1. orthorhombic YSc₂In₂N₅ (Cmmm): DFT (r2SCAN) total energy with respect to the I4mm-ordered phase 3.219 meV/atom